First-principles data

Calculations on orthorhombic YBa3 (Cmmm, no. 65) with HSE06 hybrid DFT yield an enthalpy of formation of 0.2 eV atom⁻¹.
Calculations on rhombohedral Mg8BaAs6 (R-3, no. 148) with DFT (PBEsol) yield an enthalpy of formation of -0.7 eV atom⁻¹.